Within DFT-LDA, a (11-20)-oriented AlGaSc4N2 surface in P-6m2 (thickness t = 4.8 Å) is found to have a workfunction of 3.31 eV.